Calculated properties

PBEsol at r2SCAN's lattice predicts that a complex of Si incorporated on the Al sublattice and Zn incorporated on the Al sublattice in sapphire (Al₂O₃) (C1-symmetric defect with net charge +1) has a mean separation of the defect's silicon atom from 3 neighbouring oxygen atoms of 1.761 Å. r²SCAN gives substitutional Bi on the Ta site in amorphous Ir₄₅Ta₅₅ (mean value over the sites sampled) (remark: not checked against measurements; a learned potential made the glass; only 2 sites gave a value) an energy of substitution with Bi and Ta chemical potentials taken from the bulk elements of 2.66 eV. LDA predicts that Pca2₁ HfO₂ with 6.25% Ba on cation sites, compensated by vacancies on 3.12% of O sites ((001) epitaxial film, -2% biaxial strain, alloy modeled by one Hf₃₀Ba₂O₆₂ SQS) (remark: not checked against measurements) has a direction-averaged clamped-strain static permittivity of 20.4, a clamped out-of-plane dielectric constant of the film (static) of 22.5, a mean optical dielectric constant of 5.15, an ε_a at fixed strain (static, long axis) of 18.4, a static dielectric constant along b at fixed strain of 20.3 and an ε_c at fixed strain (static, polar axis) of 22.5. ωB97X-D3(BJ) predicts that gaseous NbCl5(thf) (name: pentachloro(tetrahydrofuran)niobium) has an E_ZPE of 3.471 eV. PBEsol on HSE06 geometries predicts that a complex of F incorporated on the O sublattice and Mg incorporated on the Hf sublattice in ordered Hf₀.₅Zr₀.₅O₂ (No. 7) (polar orthorhombic phase, Hf and Zr in alternate (001) planes, charge 0, spin 1/2, on the O site with 1 Hf and 2 Zr at a mean 2.11 Å, about C1 symmetry, nucleus: Mg with 6 O at 2.09 to 2.34 Å and 1 F at 2.28 Å, part of the defect, 2.1 Å from the atom with the most spin) (remark: this charge is never the stable one; the isotropic part lacks core polarization) has a ²⁵Mg Fermi contact term a_iso of 2.78 MHz and a b(²⁵Mg) = (A∥ − a)/2 of -0.16 MHz. DD-PBE0 + transition-state theory with r2SCAN prefactors gives H at an interstitial site in amorphous In-Si oxide (In:Si = 5:1 at. ratio) (independent structural model 4 with 155 atoms) (remark: a learned potential made the glass; the activation energy is too high, to judge by measurements on In-Ga-Zn oxides) a log10 diffusion coefficient (cm²/s) of the defect with charge +1 at T = 100 °C of -19.3, a log10 diffusion coefficient (cm²/s) of the defect with charge +1 at T = 200 °C of -15.5, a log10 diffusion coefficient (cm²/s) of the defect with charge +1 at T = 300 °C of -13.0 and a log10 diffusion coefficient (cm²/s) of the defect with charge +1 at T = 400 °C of -11.2. HSE06 ΔSCF on r2SCAN+rVV10 geometries predicts that a C atom (bonded to 3 H and O; one of 5 alike) of intact adsorbed Ta(OMe)5 on α-cristobalite SiO₂(101) surface with 4.9 single silanol groups per nm² (adsorbate coverage of 0.61 per nm²) (remark: its lab check passed, but had no case like this) has a binding energy E_b of the carbon 1s level with respect to the vacuum level of the surface without adsorbates (calibrated to one measured line) of 291.61 eV. rev-vdW-DF2 predicts that Cu(hfac)2 adsorbed on Al-terminated θ-CuAl2(001) precovered with 10.9 H per nm² (1.83 nm² cell, hfac: hexafluoroacetylacetonate) (remark: the surface itself rearranges; the layer rearranges into a higher form than its reference, and a lower one may exist; it may split as it lands) has a longest O-C bond length in the adsorbate of 1.50 Å, a maximum C-C bond length within the adsorbate of 1.52 Å and a longest C-F bond length in the adsorbate of 1.42 Å. optB88-vdW//rev-vdW-DF2 predicts that Cl transfer to the surface (SiH₂Cl₂* → SiH₂Cl* + Cl*) on the Si-terminated TaSi₂(101̄2) slab with a preadsorbed I layer of 6.5 atoms nm⁻² (in-plane cell area 1.53 nm²) (remark: not checked against measurements; the surface itself rearranges; an adsorbed state may be short-lived; it may split as it lands; the search may have missed a lower arrangement of the layer) has a Δ_rE for separately adsorbed species of 1.43 eV. one-shot HSE06 on r2SCAN+rVV10 orbitals and geometries gives an isolated slab with 8 metal-atom layers built from bulk P42/nmc ZrO₂ in the (112) orientation (Miller indices referred to a 3.6 × 3.6 × 5.2 Å cell, 5 H₂O adsorbed per 37 Å² surface cell on each side) (remark: not checked against measurements; the bare film is only metastable; it may have no barrier to the lower form; some molecules are loosely bound and turn easily; sensitive to the arrangement of H; only metastable) an ionization energy shift with respect to the bare film (referenced to the bulk band edge, average of both faces) of -1.08 eV. PBEsol ΔSCF on r2SCAN+rVV10 geometries gives a C atom (bonded to 2 H, C and S) of intact adsorbed EtSH on bare Cu2O(111) (coverage 0.81 per nm²) (remark: not checked against measurements; another termination may be more stable; the surface is metastable, as it has a lower form; less sure, as electrons probably drifted into a level that the hole pulls down) a CLS of C 1s relative to C bonded to 2 H, C and S in ethanethiol vapour of -0.73 eV. r²SCAN gives a Ga atom (bonded to 5 O; 3.89 Å from the defect) at an O vacancy holding one H (charge -1; as H on metal; the missing O was bonded to 1 In, 1 Ga and 1 Zn; nearest metals In at 1.9 Å, Ga at 2.0 Å, Zn at 2.4 Å, In at 2.5 Å and Ga at 3.0 Å) in amorphous In-Ga-Zn oxide (In:Ga:Zn = 3:2:1) (remark: such values missed their lab check; a learned potential made the glass; it may ionize in a larger cell; metals trap two of the electrons, and in HSE06 such forms are almost never as stable as charge +1; includes a lasting rearrangement of the glass) a C_Q(⁷¹Ga) of -22.2 MHz and a η (EFG) of 0.31. harmonic transition-state theory on RPBE//rev-vdW-DF2 predicts that the reaction Ni(tmeda)Cl* + Al(CH3)3Cl* → Ni(tmeda)(CH3)Cl* + Al(CH3)2Cl* on Al/Ni-terminated NiAl(110) (tmeda: tetramethylethylenediamine) (remark: a lower minimum lies just before the saddle; only an estimate, as no saddle converged; further bonds break past the saddle) has a log₁₀(k_1/s⁻¹), forward step, per site with θ = 1 for each adsorbed reactant, T = 200 °C of -3.7, a log₁₀(k_1/s⁻¹), forward step, per site with θ = 1 for each adsorbed reactant, T = 300 °C of -0.9 and a log₁₀(k_1/s⁻¹), forward step, per site with θ = 1 for each adsorbed reactant, T = 400 °C of 1.1. r²SCAN predicts that CdS (No. 216) (under [100] uniaxial tensile stress) (remark: on a k-mesh that may miss the band edges) has a calculated bandgap under a tensile strain of 0% of 1.54 eV, a calculated bandgap under a tensile strain of 1% of 1.52 eV, a calculated bandgap under a tensile strain of 2.5% of 1.49 eV, a calculated bandgap under a tensile strain of 5% of 1.43 eV, a calculated bandgap under a tensile strain of 7.5% of 1.37 eV and a calculated bandgap under a tensile strain of 10% of 1.29 eV. CCSD(T)//ωB97X-D3(BJ) gives the ligand redistribution TiH₃Br(g) + BH₃(g) → TiH₄(g) + BH₂Br(g) (remark: not checked against measurements) a 298 K reaction enthalpy of 132.3 kJ mol⁻¹. LDA gives polar orthorhombic (Pca21) Hf0.5Zr0.5O2 with Ba on 3.12% of the cation sites and compensating vacancies on 1.56% of the O sites ((111) film at +2% biaxial strain, one quasi-random Zr16Hf15BaO63 cell, uniform polarization reversal with oxygen crossing the cation planes, through Pbcm) (remark: not checked against measurements) an energy barrier to polarisation reversal, ΔE_b of 155.5 meV per formula unit, an E_reversed − E_initial (dopants fixed in place) of 3.0 meV per formula unit and a c-axis spontaneous polarization, half the polarization change on switching of 67.1 μC/cm². ωB97M-V//r2SCAN+rVV10 predicts that Hf(NMe2)4 adsorbed on GaN(0001), with three F for every four top Ga atoms (molecular adsorption, coverage 0.95 nm⁻²) (remark: not checked against measurements; partly dissociated, with a bond stretched by over 18%; the slab has an unscreened polarization field; a bond of the surface opens) has an E_ad (negative values indicate attraction to the surface) of -5.36 eV. HSE06 on r2SCAN geometries gives an O atom (bonded to 3 Ga; 2.48 Å from the defect) at an O vacancy holding one H (charge -1; as H on metal; the missing O was bonded to 3 Ga; nearest metals Ga at 1.9 Å, Ga at 2.2 Å, Ga at 2.5 Å, Ga at 2.5 Å and Ga at 2.9 Å) in amorphous In-Ga-O with In:Ga = 1:2 (remark: such values missed their lab check; a learned potential made the glass; metals trap two of the electrons, and in HSE06 such forms are almost never as stable as charge +1; includes a lasting rearrangement of the glass) a C_Q(¹⁷O) of 6.26 MHz. r2SCAN + Landauer transport predicts that Si at the Σ3 (111)[1-10] symmetric tilt grain boundary in bcc W (interstitial, 5.75 solute atoms per nm²) (remark: this method missed its lab check on pure metals' clean boundaries; the solute changed the boundary's structure; may not be converged) has an added area-specific resistance vs. the undoped boundary of 0.6 fΩ m², an AR of 2.07 fΩ m², a R̄ of 63.6 % and a G/A (Landauer) of 0.3071 ×10¹⁵ S/m². r2SCAN + T-matrix and Boltzmann transport predicts that Li incorporated on the C sublattice in beta-SiC (Q = +1 e, N_unpaired = 2, Li shifted off the lattice site (quasi-interstitial with adjacent vacancy), free-carrier scattering omitted) (remark: this method missed its lab check on dopants that give free carriers; the defect's scattering is probably a little low; leaves out scattering by the defect's spin or reorientation; may not be converged in the phonon mesh; rough, as it's largely extrapolated to long waves; rough, as a distortion around the defect is nearly unstable) has a phononic thermal conductivity at 300 K with 1 × 10²¹ defects per cubic centimetre of 25.5 W/m·K. r2SCAN+rVV10 gives non-polar orthorhombic (Pbcn) HfO2 with Si on 6.25% of the cation sites and Ti on 6.25% of the cation sites (stress-free, one quasi-random Hf28Si2Ti2O64 cell) an effective coordination number around O of 2.8 and an average length of bonds to O of 2.040 Å. PBEsol ΔSCF on r2SCAN geometries gives a complex of F incorporated on the O sublattice and a Si antisite on the Hf site in HfSiO₄ (No. 141) (charge -1, atom: Si with 3 O at 1.83 to 1.96 Å, part of the defect) (remark: such values missed their lab check; the frozen core may make Si's shifts 10 to 20% too large) a Si 2p core-electron binding energy shift (ΔCEBE) relative to the pristine lattice of -1.32 eV. HSE06 on r2SCAN+rVV10 geometries predicts that non-polar orthorhombic (Pbcn) Hf0.5Zr0.5O2 with C on 3.12% of the anion sites and compensating vacancies on 3.12% of the O sites (stress-free, one quasi-random Hf16Zr16C2O60 cell) (remark: not checked against measurements) has an energy referenced to the polar Pca21 structure of 108.9 meV per formula unit. G0W0@ωB97X-D3(BJ)//ωB97X-D3(BJ) gives gaseous FeH(CO)3 (name: tricarbonylhydridoiron) (remark: not checked against measurements) a BE of occupied level 7 (levels counted from the highest, degeneracies grouped) of 10.5 eV, a BE of occupied level 8 (levels counted from the highest, degeneracies grouped) of 10.5 eV, a BE of occupied level 9 (levels counted from the highest, degeneracies grouped) of 14.7 eV, a BE of occupied level 10 (levels counted from the highest, degeneracies grouped) of 15.0 eV, a BE of occupied level 11 (levels counted from the highest, degeneracies grouped) of 16.1 eV and a BE of occupied level 12 (levels counted from the highest, degeneracies grouped) of 16.3 eV.